Simulation summary

a-In-Ga-O (cation ratio In:Ga = 1:5), pristine structure by r²SCAN with semicore states (remark: such values missed their lab check, which had only other elements; a learned potential made the glass) → average absolute indium-115 quadrupole coupling constant C_Q (mean of 8 quenched samples) 236 MHz, mean absolute ¹¹⁵In quadrupolar coupling constant C_Q (minimum of 8 quenched samples) 193 MHz, average magnitude of the ¹¹⁵In quadrupole coupling constant C_Q, highest of 8 melt-quenched structures 262 MHz, 1σ scatter of the mean absolute C_Q = e²qQ/h of ¹¹⁵In over 8 quenched samples 23 MHz
a-In-Zn-O (cation ratio In:Zn = 2:1), 48 In atoms, defect-free quenched configuration #3 by HSE06 on r²SCAN geometries (remark: such values missed their lab check, which had only other elements; a learned potential made the glass) → average magnitude of the ¹¹⁵In quadrupole coupling constant C_Q over all In atoms 211 MHz, average magnitude of C_Q(¹¹⁵In) for the 23 In atoms bonded to 5 O 238 MHz, average magnitude of C_Q(¹¹⁵In) for the 24 In atoms bonded to 6 O 181 MHz
amorphous In-Ga-Zn-O (In:Ga:Zn = 1:3:6), pristine structure by r²SCAN with semicore states (remark: such values missed their lab check, which had only other elements; a learned potential made the glass) → average absolute indium-115 quadrupole coupling constant C_Q (mean of 8 quenched samples) 227 MHz, mean absolute ¹¹⁵In quadrupolar coupling constant C_Q (minimum of 8 quenched samples) 191 MHz, average magnitude of the ¹¹⁵In quadrupole coupling constant C_Q, highest of 8 melt-quenched structures 286 MHz, 1σ scatter of the mean absolute C_Q = e²qQ/h of ¹¹⁵In over 8 quenched samples 34 MHz
amorphous In-Ga-Zn-O (In:Ga:Zn = 3:2:1), 36 In atoms, defect-free quenched configuration #7 by r2SCAN (remark: such values missed their lab check, which had only other elements; a learned potential made the glass) → average magnitude of the ¹¹⁵In quadrupole coupling constant C_Q over all In atoms 195 MHz, average magnitude of C_Q(¹¹⁵In) for the 13 In atoms bonded to 5 O 254 MHz, average magnitude of C_Q(¹¹⁵In) for the 22 In atoms bonded to 6 O 162 MHz
amorphous In-Ga oxide (In:Ga = 3:1), 54 In atoms, defect-free, quenched sample 5 by HSE06 on r²SCAN geometries (remark: such values missed their lab check, which had only other elements; a learned potential made the glass) → average magnitude of the ¹¹⁵In quadrupole coupling constant C_Q over all In atoms 205 MHz, average magnitude of C_Q(¹¹⁵In) for the 16 In atoms bonded to 5 O 225 MHz, average magnitude of C_Q(¹¹⁵In) for the 34 In atoms bonded to 6 O 196 MHz, average magnitude of C_Q(¹¹⁵In) for the 3 In atoms bonded to 7 O 155 MHz
a-In-Ga-O (cation ratio In:Ga = 1:2), 24 In atoms, defect-free quenched configuration #7 by HSE06 on r²SCAN geometries (remark: such values missed their lab check, which had only other elements; a learned potential made the glass) → average magnitude of the ¹¹⁵In quadrupole coupling constant C_Q over all In atoms 253 MHz, average magnitude of C_Q(¹¹⁵In) for the 9 In atoms bonded to 5 O 254 MHz, average magnitude of C_Q(¹¹⁵In) for the 13 In atoms bonded to 6 O 246 MHz